First-principles data

DFT (r2SCAN) gives Ba2BiV2O7(PO4) (P21/c) an effective mass of holes at 2° to the c-axis of 8.4 mₑ and a m*_h,b of 10 mₑ. DFT (r2SCAN) gives ZrNb2Sb (Cmcm) a mean Bader basin volume V_Bader of Zr of 16.9 Å³, a mean Bader basin volume V_Bader of Nb of 18.1 Å³ and a mean Bader basin volume V_Bader of Sb of 28.1 Å³.